{"compound": "IrPd2NiGe2", "space_group": "P4/nmm", "system": "(100) surface, 7.4 Å film", "method": "GGA-PBEsol", "calculated band gap [eV]": 0.0}
{"compound": "Bi2Sb2Se3Te3", "system": "neutral Te vacancy (V_Te) (next to 3 Sb) in a sheet, 20 atoms per supercell", "method": "r²SCAN", "remark": "doubtful", "ionization energy [eV]": 5.0}